Calculated properties

* RbGdPt6Be2 (P6/mmm): r²SCAN cell volume per atom 21 Å³ per atom